Fe3Ir in P4/mmm, No. 123 was studied in r2SCAN meta-GGA, where its principal EFG component Vzz at the Ir site equals 4.48 ×10²¹ V/m², its EFG asymmetry (Ir) equals 0.00, its magnitude of the Ir quadrupole coupling constant equals 88.4 MHz and its highest-frequency Ir NQR line equals 44.2 MHz.
Within r²SCAN + spin-orbit coupling, V2Co2Ir2ZnAl in P-4m2, No. 115 is found to have an anisotropy constant K of 3.37 MJ/m³ and a magnetocrystalline energy of 1.1 meV per magnetic atom.
Within GGA-PBEsol, η-carbide-type Ti4Ni2O (remark: in its own antiferromagnetic order) is found to have a magnetic moment per atom of 0.00 μ_B/atom.
Within r2SCAN meta-GGA, SrCaAg in I4mm is found to have a N(EF) of 0.67 per eV per atom.